Simulation summary

| Crystal | System | Method | Remark | Result |
|---|---|---|---|---|
| α-quartz SiO2(0001) with 9.7 F per nm² | etch step (*O)2SiF2 + H(g) → (*O)SiHF2 + *O• (H• breaking the Si-O back bond, from the Si side), 1.44 nm² cell | r²SCAN+rVV10 | one edge is a state of the slab's back | theoretical energy gap Eg of the thin slab with its surface states prior to the reaction 6.57 eV; theoretical thin-slab band gap including surface states at the transition state 0.65 eV; theoretical band gap of the thin slab with adsorbed products, including surface states 1.87 eV |
| Si0.5Ge0.5(100)-(2×1), with one Cl on each dimer atom | etch step (*Ge)2SiCl2 → the surface without it + SiCl2(g) (SiCl2 leaving; once the site has reacted with 1 Cl2), at the Si that starts bonded to Cl at 2.03, Cl at 2.09, Ge at 2.37 and Ge at 2.43 Å, whose 2.37 Å bond breaks, whose 2.43 Å bond breaks, 1.22 nm² cell | HSE06-D3(BJ)//r²SCAN+rVV10 | includes the strain of a crowded layer; its k-points omit Γ, so the gap may be too wide; one random arrangement of the alloy | theoretical energy gap Eg of the thin slab with its surface states prior to the reaction 1.89 eV; highest occupied level of the slab relative to the vacuum level before reaction -6.58 eV; E_LUMO − E_vac of the slab before reaction -4.69 eV; theoretical E_LUMO − E_HOMO of the reacted thin slab (surface states counted, any gas product removed) 1.11 eV; slab HOMO energy vs. vacuum after reaction, with any gas-phase product removed -6.71 eV; vacuum-aligned lowest unoccupied level of the product slab, free of gaseous products -5.60 eV |
| dimerized Si(100)-(2×1) with one terminal Si-I bond per dimer atom | etch step (*Si)2(*SiI)SiI + NH3(g) → (*Si)2(*SiI)Si(NH2) + HI(g) (NH3 replacing I), 1.18 nm² cell | HSE06-D3(BJ)//r²SCAN+rVV10 | includes the strain of a crowded layer; its k-points omit Γ, so the gap may be too wide | theoretical energy gap Eg of the thin slab with its surface states prior to the reaction 1.84 eV; highest occupied level of the slab relative to the vacuum level before reaction -5.86 eV; E_LUMO − E_vac of the slab before reaction -4.01 eV; theoretical E_LUMO − E_HOMO of the reacted thin slab (surface states counted, any gas product removed) 1.85 eV; slab HOMO energy vs. vacuum after reaction, with any gas-phase product removed -5.75 eV; vacuum-aligned lowest unoccupied level of the product slab, free of gaseous products -3.90 eV |
| H-terminated Ge(111) (one H per surface Ge atom) | etch step (*Ge)2GeF2 → the surface without it + GeF2(g) (GeF2 leaving; once the site has reacted with 1 HF), 1.25 nm² cell | HSE06-D3(BJ)//r²SCAN+rVV10 | its k-points omit Γ, so the gap may be too wide | theoretical energy gap Eg of the thin slab with its surface states prior to the reaction 1.89 eV; highest occupied level of the slab relative to the vacuum level before reaction -5.39 eV; E_LUMO − E_vac of the slab before reaction -3.50 eV; theoretical E_LUMO − E_HOMO of the reacted thin slab (surface states counted, any gas product removed) 0.59 eV; slab HOMO energy vs. vacuum after reaction, with any gas-phase product removed -4.90 eV; vacuum-aligned lowest unoccupied level of the product slab, free of gaseous products -4.30 eV |